crystal	symmetry	system	functional	remark	result
Si(110) surface with H termination	-	reaction H* + H* → H2(g) (recombinative desorption) at two top atoms that surface each other across a trough (Si-H and Ge-H), A = 1.25 nm² per surface cell	RPBE//r2SCAN+rVV10	r2SCAN+rVV10 missed its lab check on barriers	activation energy Ea 1.99 eV; reverse barrier height with respect to the products in their adsorbed state 0.25 eV
amorphous Si2N2O with 1.7 NH2, 3.4 OH and 3.4 NH per nm²	-	etch step (*NH)2(*O)SiF + HF(g) → (*NH)(*O)SiF2 + *NH2 (HF breaking the Si-N back bond), at the Si that starts bonded to F at 1.59, O at 1.64, N at 1.69 and N at 1.71 Å, whose 1.71 Å bond breaks, 1.18 nm² cell	transition-state theory on RPBE//r2SCAN+rVV10	r2SCAN+rVV10 missed its lab check on barriers; its edge-sharing tetrahedra may be unusually reactive; one patch of a glass that a learned potential made; one site of one small amorphous model; the surface is metastable, as it has a lower form	log10 of the reaction rate per free site in s⁻¹ from the gas phase at 1 Torr and 25 °C -9.6; log10 of the reaction rate per free site in s⁻¹ from the gas phase at 1 Torr and 250 °C -4.5; log10 of the reaction rate per free site in s⁻¹ from the gas phase at 1 Torr and 600 °C -1.8; log10(k/s⁻¹) for barrier crossing from the adsorbed state at 25 °C -5.1; log10(k/s⁻¹) for barrier crossing from the adsorbed state at 250 °C 2.3; log10(k/s⁻¹) for barrier crossing from the adsorbed state at 600 °C 6.2
hydroxylated monoclinic HfO2(-111), with 2.3 terminal OH and 2.3 bridging OH per nm²	-	surface O atom (bonded to Hf, and to Si of the adsorbate; accepting an H bond from O; level with the adsorbate-free surface's top heavy atom) beside the adsorbed product of the step O-H* + Si(nPr)Cl3 → O-Si(nPr)Cl2* + HCl, coverage 0.76 per nm²	HSE06 ΔSCF on r2SCAN+rVV10 geometries	its lab check passed, but had no case like this; the product may have lower forms	BE(O 1s) relative to E_vac of the surface prior to adsorption (single-line experimental calibration) 535.25 eV; O 1s BE shift from the substrate signal 0.06 eV
low-density amorphous InGaZnO4 (5.24 g/cm³)	-	Ga atom (bonded to 4 O; 3.03 Å from the defect) at an O vacancy holding two H (charge 0; as two H on metals; the missing O was bonded to 2 In and 1 Ga; nearest metals Ga at 1.8 Å, In at 2.3 Å, In at 2.4 Å, Ga at 3.2 Å and Ga at 3.4 Å)	LAK on r2SCAN geometries	such values missed their lab check; a learned potential made the glass	C_Q(⁷¹Ga) -17.7 MHz
gaseous butanol (BuOH)	-	C atom (bonded to 2 H and 2 C; C-C 1.51 to 1.52 Å), isolated, in vacuum	HSE06 ΔSCF on r2SCAN+rVV10 geometries	-	C 1s binding energy (referenced to the vacuum level, calibrated to one measured line) 290.51 eV; ΔBE(C 1s) vs. gas-phase CH4 (reference C bonded to 4 H) -0.33 eV
Si(001)-2×1 with all other surface sites capped by H	-	band of the antisymmetric Si-H stretch of SiH3 bonded to Ge (2 modes per cell) at the reacting site after the step SiH3CH3(g) → SiH3* + CH3* (at neighbouring atoms of two dimers in one row (bare Ge and bare Ge)), in-plane cell area of 2.4 nm²	r2SCAN+rVV10	not checked against measurements; this method's intensities are noisy on Si and Ge, and weak ones by twofold or more; the product may have lower forms	infrared intensity I⊥ (per cell, field perpendicular to the surface plane) 11 km/mol
bare Ru(0001)	-	MoO2Cl2 adsorbed on a full inhibitor layer of acetylacetone (enol) (bound by Hacac → C5H7O2* + ½ H2; 2.5 per nm²), 1.57 nm² cell	r2SCAN+rVV10	-	closest O···H contact, O of the molecule to H of an inhibitor 2.08 Å; closest Mo···O contact, Mo of the molecule to O of an inhibitor 2.26 Å; closest approach of the molecule's O to any surface Ru atom 2.04 Å; Δz of the precursor's Mo from the undisturbed layer's top heavy atom, positive above it -2.1 Å; net molecular charge in the adsorbed state (Bader partitioning) -0.69 e
substrate-free ZrO2 film 6 cation layers thick, cut parallel to the (001) plane of the monoclinic P21/c crystal	-	after adsorption of 3 H2O per 27 Å² on each of the two surfaces	one-shot HSE06 on r2SCAN+rVV10 orbitals and geometries	not checked against measurements	relative energy ΔE taking the bulk m-phase (P21/c) and isolated H2O at 0 K as zero -67.3 meV per cation
a-InGaZnO (In:Ga:Zn = 1:3:2)	-	O atom (neighbours Ga at 1.82 Å (which has 4 O), Zn at 1.94 Å (4 O), Zn at 1.98 Å (4 O); 2.89 Å from the defect) at an O vacancy (charge +2; the missing O was bonded to 3 Ga; nearest metals Ga at 2.3 Å, Ga at 2.6 Å, Ga at 2.8 Å, Ga at 2.8 Å and Zn at 2.9 Å)	DFT-r2SCAN	such values missed their lab check; a learned potential made the glass	nuclear quadrupole coupling constant C_Q of ¹⁷O 4.79 MHz; electric field gradient asymmetry parameter 0.60
the gas-phase reaction BMe2Br → BMeBr + Me	-	-	a collision-limit estimate on ωB97M(2)//PBE0-D3(BJ)	not checked against measurements	upper bound on log10(k∞/s⁻¹) at 200 °C -30.3; upper bound on log10(k∞/s⁻¹) at 300 °C -21.7; upper bound on log10(k∞/s⁻¹) at 400 °C -15.7
CH2-bridged OSG (SiCOH) with CH2 at 25% of the bridging sites (modeled as Si32C16O48H32)	-	reaction Si-O + HBr → Si-Br + H-O of one molecule with one Si-O bond, for one representative 1.62 Å Si–O bond, attacked Si coordinated by 4 O, leaving O by 2 Si, Si–O–Si angle 144°	r2SCAN+rVV10	the glass is a bond-switching model	zero-point vibrational energy correction for the pre-reactive complex with respect to the separated molecule and glass 0.05 eV
bare Mo(110)	-	MoO2Cl2 adsorbed on a full inhibitor layer of ethanol (bound by EtOH → C2H5O* + ½ H2; 5.9 per nm²), 1.54 nm² cell	optB88-vdW//r2SCAN+rVV10	not checked against measurements; it binds more strongly between the inhibitors; the adsorbed precursor is ionized, so this holds only at about one per cell	ΔE_ads for the molecularly adsorbed state (negative = stable) -1.24 eV
reaction Al(CH3CH(CH2)CH3)3(g) + Ni(PF3)4(g) → NiAl(s) + 3 CH3C(CH2)CH3(g) + 4 PF3(g) + 3/2 H2(g)	-	-	r2SCAN+rVV10//rev-vdW-DF2	this method missed its lab check, putting depositions too far uphill	electronic energy change of the reaction, ΔE 3.65 eV; Gibbs reaction energy at 200 °C, all gases at 1 bar each -1.74 eV; Gibbs reaction energy at 300 °C, all gases at 1 bar each -2.71 eV; Gibbs reaction energy at 400 °C, all gases at 1 bar each -3.68 eV
subsurface interstitial C under the Al-terminated RuAl(100) surface	-	1.4 C atoms/nm², most stable site 2.15 to 4.3 Å deep	rev-vdW-DF2	-	vertical offset of C above the highest atoms of the clean substrate -4.24 Å; shortest d(C–Al) 1.92 Å; shortest d(C–Ru) 2.04 Å; Bader charge on C -1.51 e
wurtzite AlN with Lu on 8.33% of the cation sites	-	(0001) film at +2% biaxial strain, one quasi-random Al44Lu4N48 cell, uniform polarization reversal through the layered hexagonal structure	r2SCAN+rVV10	not checked against measurements	switching barrier Eb 259.7 meV per formula unit; reaction energy of polarization switching, E_final − E_initial, without dopant rearrangement 0.3 meV per formula unit; Ps along c (ΔP/2) 118.0 μC/cm2
Si at the Σ9 (221)[1-10] symmetric tilt grain boundary in fcc Ir	-	interstitial, 1.13 solute atoms per nm²	r2SCAN + Landauer transport	this method missed its lab check on pure metals' clean boundaries; may not be converged	RA_doped − RA_clean 0.037 fΩ m²; specific resistance 0.671 fΩ m²; mean electron reflectivity 56.8 %; ballistic Landauer conductance per unit area 0.8463 ×10¹⁵ S/m²
gas-phase ion-pair formation e⁻ + Y(EtCp) → Y⁺ + EtCp⁻ + e⁻	-	-	ωB97M-V//ωB97X-D3(BJ)	not checked against measurements; a ground state's spin is unsure; spin-contaminated	thermodynamic threshold energy at 0 K 8.50 eV
clean GaN(0001)-2×2 with Ga adatoms	-	band of the Ga-H stretch of GaH bonded to three N (one mode per cell) at the reacting site after the step H2(g) → H* + H* (at an adatom and the nearest rest atom (bare Ga and bare Ga)), in-plane cell area of 1.0 nm²	r2SCAN+rVV10	not checked against measurements; the product may have lower forms	infrared intensity I⊥ (per cell, field perpendicular to the surface plane) 15 km/mol
β-Si3N4(0001) surface with 6.0 NH2 and 6.0 NH groups per nm²	-	C atom (in C9H21O3Ti; bonded to 3 H and C; one of 6 alike) of the adsorbed product of the step N-H* + Ti(OiPr)4 → N-Ti(OiPr)3* + iPrOH, surface coverage 0.67 nm⁻²	r2SCAN ΔSCF on r2SCAN+rVV10 geometries	not checked against measurements; the product may have lower forms	core-level C 1s binding-energy shift (relative to C bonded to 3 H and C in gaseous Ti(OiPr)4) -1.03 eV; initial-state part of the C 1s shift (relative to C bonded to 3 H and C in gaseous Ti(OiPr)4) -0.21 eV; final-state (screening) part of the C 1s shift (relative to C bonded to 3 H and C in gaseous Ti(OiPr)4) -0.82 eV
a free-standing (110) film of 6 cation layers cut from tetragonal (P42/nmc) Hf0.5Zr0.5O2	-	indexed on a 3.6 × 3.6 × 5.2 Å cell, Hf and Zr in alternate planes, in-plane lattice relaxed, with areas as cut, bare	r2SCAN+rVV10	not checked against measurements; the k-mesh can miss a band edge	electron affinity measured from the bulk EC to the mean of the two surface vacuum levels 3.46 eV
Zr5Pb3Sn intermetallic	P63/mcm	geometry optimized at the r²SCAN level	DFT-r2SCAN	-	specific Sharvin conductance, (0001) plane 0.414 ×10¹⁵ S/m²; specific Sharvin conductance, (10-10) plane 0.244 ×10¹⁵ S/m²; specific Sharvin conductance, (11-20) plane 0.246 ×10¹⁵ S/m²; specific Sharvin conductance, (10-11) plane 0.372 ×10¹⁵ S/m²
Ge	-	C_Ge-Vac_Ge associate, spin magnetic moments of 2 and 1 μB in charge states -2 and -3, respectively	DFT-HSE06	the spin is unsure; less sure for a partly filled level; depends on the cell's size; such values missed their lab check	ΔE_rel at q = -2, initial geometry q = -3 0.06 eV; Huang-Rhys parameter for charge state -2, from the relaxed geometry of charge state -3 4.6; ħω_eff, charge state q = -2, along the -2/-3 configuration coordinate 12 meV; ΔE_rel at q = -3, initial geometry q = -2 0.06 eV; Huang-Rhys parameter for charge state -3, from the relaxed geometry of charge state -2 4.8; ħω_eff, charge state q = -3, along the -2/-3 configuration coordinate 13 meV
otherwise H-covered 4H-SiC(11-20)	-	reaction C2H5* → H* + C2H4(g) (β-hydride elimination; the group's β H atom goes to the Si atom that bore the alkyl) at two bonded surface atoms (Si-C2H5 and C-H), 1.07 nm² cell	transition-state theory on RPBE//r2SCAN+rVV10	not checked against measurements	log k (base 10, s⁻¹), 1100 °C -1.8; log k (base 10, s⁻¹), 1350 °C 0.6; log k (base 10, s⁻¹), 1600 °C 2.4
SiF2* dissociation to SiF* and F* on NiSi(010) with mixed Ni/Si termination (indexed with b < a < c)	-	-	harmonic transition-state theory on rev-vdW-DF2	this method missed its lab check on barriers	log10(kf/s⁻¹) at 200 °C 10.3; log10(kf/s⁻¹) at 300 °C 10.7; log10(kf/s⁻¹) at 400 °C 10.9; log10 of the reverse rate coefficient in s⁻¹ per surface site at 300 °C, for unit coverages of the reacting species 7.0; log10 γ at 300 °C, γ = reaction probability per gas-surface collision 0.0
iodine transfer from adsorbed SiI3N(C(CH3)(NCH3))(CH3) to the Co/Si-terminated CoSi(100) surface leaving adsorbed SiI2N(C(CH3)(NCH3))(CH3)	-	-	RPBE//rev-vdW-DF2	the saddle is mainly another motion than the bond's breaking; the top lies below the separated reactants or products	energy of the activated complex relative to the reactant in the gas phase 0.25 eV
bare (100) face of TiN	-	reaction [C4H9O3P]H* + MoCl5 → [C4H9O3P]MoCl4* + HCl at a full inhibitor layer of butylphosphonic acid (bound by BuPO3H2 → PC4H10O3* + ½ H2; 5.6 per nm²), less one molecule per cell,, A = 1.78 nm² per cell	r2SCAN+rVV10	not checked against measurements; other bonds change too; the separated products may be too high	energy of the separated products relative to the separated reactants -1.23 eV
P21/c monoclinic phase of HfO2 with Lu dopants on 3.12% of cation sites and Nb co-dopants on 3.12%	-	zero pressure, one Hf30LuNbO64 SQS	DFT-r2SCAN	not checked against measurements	average ion-clamped dielectric constant ε∞ 4.59
w-ZnO with 4.17% Ge and 4.17% compensating vacancies on the cation sublattice	-	zero stress, one Zn44Ge2O48 special quasirandom structure (SQS), single-domain	DFT-PBEsol	not checked against measurements; the gap is narrow, which makes responses unsure	piezoelectric stress coefficient e33 1.21 C/m²; piezoelectric stress coefficient e31 -0.64 C/m²; piezoelectric stress coefficient e15 -0.46 C/m²; e31,f -1.23 C/m²
insertion channel of the gas-phase SiCl2 + SiH2I2 reaction leading to SiHCl2SiHI2	-	-	transition-state theory with Eckart tunneling on ωB97M-V//ωB97X-D3(BJ)	this method missed its lab check on rates; may be far slower at low pressure	log10 rate constant (cm3 molecule-1 s-1, 100 °C, high-P limit) -25.7; log10 rate constant (cm3 molecule-1 s-1, 200 °C, high-P limit) -23.5; log10 rate constant (cm3 molecule-1 s-1, 300 °C, high-P limit) -22.0; log10 rate constant (cm3 molecule-1 s-1, 400 °C, high-P limit) -21.0
amorphous In-Ga oxide (In:Ga = 1:1)	-	O atom (bonded to 1 In and 3 Ga; 2.39 Å from the defect) at an O vacancy holding one H (charge +1; as H on metal; the missing O was bonded to 2 In and 2 Ga; nearest metals In at 2.2 Å, Ga at 2.4 Å, Ga at 2.4 Å, In at 2.8 Å and Ga at 3.4 Å)	HSE06 on r2SCAN geometries	such values missed their lab check; a learned potential made the glass; the sign means little, as η is near 1	nuclear quadrupole coupling constant C_Q of ¹⁷O 4.69 MHz
gas-phase dissociative ionization e⁻ + Zr(allyl)Cl3 → ZrCl3⁺ + allyl + 2 e⁻	-	-	ωB97M-V//ωB97X-D3(BJ)	not checked against measurements	thermodynamic threshold energy at 0 K 10.62 eV
a-InGaZnO (In:Ga:Zn = 4:1:1)	-	O atom (bonded to 3 In; 3.10 Å from the defect) at an O vacancy (charge 0; the missing O was bonded to 3 In; nearest metals In at 1.5 Å, In at 1.9 Å, In at 2.9 Å, In at 3.5 Å and In at 3.7 Å)	DFT-r2SCAN	not checked against measurements; a learned potential made the glass; the structure isn't a minimum in HSE06; with the core hole its sign may differ	O 1s BE shift (initial state only) vs. mean O BE of the defect-free film 0.11 eV; initial-state chemical shift of the O 1s XPS binding energy from the same atom's defect-free value 0.05 eV